{"compound": "Cl4Cs2F2Ge (100)", "space_group": "I4/mmm", "system": "3.5-Å-thick slab", "method": "HSE", "calculated minimum direct band gap [eV]": 5.082}
{"compound": "Be2Hf", "space_group": "P6/mmm", "system": "As dopant on a Be site, 1 out of 24", "method": "PET-MAD-S 1.6 (machine-learned potential)", "substitution energy E_sub [eV]": -2.29}
{"compound": "AuCuZr", "space_group": "P-6m2", "method": "GGA-PBEsol", "average DOS within approximately ±0.4 eV of the Fermi level [states/eV per atom]": 0.599}
{"compound": "ordered Cd0.25Hg0.75Se0.5Te0.5", "space_group": "R3m", "system": "neutral Hg vacancy (next to 1 Se and 3 Te), 32-atom supercell, elemental reference states", "method": "r²SCAN+D3(BJ)", "remark": "doubtful: it includes the strain energy of another functional's geometry", "ΔEf [eV]": 1.44}
{"compound": "BrHSSr (11-20)", "space_group": "P63mc", "system": "4.7-Å-thick slab", "method": "HSE", "ionization potential [eV]": 7.12}
{"compound": "ZrNb2VN4", "space_group": "Pmm2", "method": "PET-OMAD-S (machine-learned potential)", "modulus of rigidity (Hill average) [GPa]": 149.4, "E_VRH [GPa]": 381.2, "Hill-averaged Poisson ratio": 0.276}
{"compound": "W5Ir4Ni", "space_group": "P4/mmm", "system": "(101) surface, 10.8 Å film", "method": "r²SCAN", "average DOS within approximately ±0.2 eV of the Fermi level [states/eV per atom]": 0.691}
{"compound": "CdGa4P4S", "space_group": "Cm", "method": "HSE12s", "calculated energy gap [eV]": 2.38}
{"compound": "layered LiNbO2", "system": "Ge dopant on a Li site, 1 out of 8", "method": "TM", "remark": "doubtful: it includes the strain energy of another functional's geometry", "substitution energy E_sub [eV]": 6.57}
{"compound": "cooperite (PtS)", "expt.": "optical gap 0.8 eV (tetragonal, B17, polycrystal)", "method": "HSE", "calculated energy gap [eV]": 1.63}
{"compound": "GaIr2Zn", "space_group": "Fm-3m", "system": "In dopant on a Ga site, 1 out of 8", "method": "SevenNet-l3i5 (machine-learned potential)", "substitution energy E_sub [eV]": 1.03}
{"compound": "PbSSnTe", "space_group": "Pmm2", "method": "r²SCAN", "density [g/cm³]": 6.728, "mean nearest-neighbour (NN) spacing [Å]": 2.943, "cell length a [Å]": 4.327, "unit-cell edge length b [Å]": 6.256, "c [Å]": 8.856, "average distance from S to its 6 nearest neighbors [Å]": 3.029}
{"compound": "SnGe2Se2Te", "space_group": "Cmc21", "method": "LDA", "remark": "doubtful: it includes the strain energy of another functional's geometry", "formation enthalpy [eV/atom]": -0.16}
{"compound": "Au4PdY", "space_group": "R3m", "system": "Cd dopant on an Au site (6-fold site), dopant: Cd, 25%", "method": "LDA", "average DOS within approximately ±0.4 eV of the Fermi level [states/eV per atom]": 0.414}
{"compound": "ReSeTe", "space_group": "P-1", "method": "rVV10", "V/N [Å³ per atom]": 24.4}
{"compound": "Ag5F4S (100)", "space_group": "I4/m", "system": "7.8-Å-thick slab", "method": "GGA-PBEsol", "average DOS within approximately ±0.2 eV of the Fermi level [states/eV per atom]": 0.411}